Calculated properties

Compound, Symmetry, Case, Theory, Result
cubic NbCaS₃, Pm3̄m, keeping the SrNbS₃ lattice, r2SCAN+SOC, N(E) within ~0.2 eV of E_F 0.282 states/eV per atom
1T-TiSe2, P-3m1, -, rev-vdW-DF2, N(E) within ~0.2 eV of E_F 0.335 states/eV per atom; average band velocity magnitude at E_F 3.756 10⁵ m/s